DFT results

ScAuZn (No. 189)
functional: r²SCAN
interband imaginary permittivity ε″ at 3 eV: 10
interband imaginary permittivity ε″ at 5 eV: 7.7

HfZr2In3 (Cmmm)
functional: r²SCAN
interband imaginary permittivity ε″ at 3 eV: 16
interband imaginary permittivity ε″ at 5 eV: 12

Ru6Ga5Ge (No. 65)
functional: r²SCAN
interband imaginary permittivity ε″ at 0.5 eV: 32
interband imaginary permittivity ε″ at 0.75 eV: 10
interband imaginary permittivity ε″ at 1 eV: 4.8
interband imaginary permittivity ε″ at 1.25 eV: 2.7
interband imaginary permittivity ε″ at 1.5 eV: 2.1
interband imaginary permittivity ε″ at 2 eV: 5.0

La3Zn4Ge2 (No. 12)
functional: r²SCAN
interband imaginary permittivity ε″ at 3 eV: 12
interband imaginary permittivity ε″ at 5 eV: 8.7

CaYZnGa (No. 216)
functional: r²SCAN
interband imaginary permittivity ε″ at 0.5 eV: 48
interband imaginary permittivity ε″ at 0.75 eV: 68
interband imaginary permittivity ε″ at 1 eV: 21
interband imaginary permittivity ε″ at 1.25 eV: 10
interband imaginary permittivity ε″ at 1.5 eV: 7.6
interband imaginary permittivity ε″ at 2 eV: 21

Cu4AuSi (No. 74)
functional: r²SCAN
interband imaginary permittivity ε″ at 3 eV: 7.7
interband imaginary permittivity ε″ at 5 eV: 5.9

Pt5CuZn6 (No. 10)
functional: r²SCAN
interband imaginary permittivity ε″ at 3 eV: 9.6
interband imaginary permittivity ε″ at 5 eV: 7.0

Ba2IrN (No. 123)
functional: r²SCAN+rVV10
interband imaginary permittivity ε″ at 0.5 eV: 12
interband imaginary permittivity ε″ at 0.75 eV: 22
interband imaginary permittivity ε″ at 1 eV: 7.7
interband imaginary permittivity ε″ at 1.25 eV: 5.8
interband imaginary permittivity ε″ at 1.5 eV: 6.3
interband imaginary permittivity ε″ at 2 eV: 13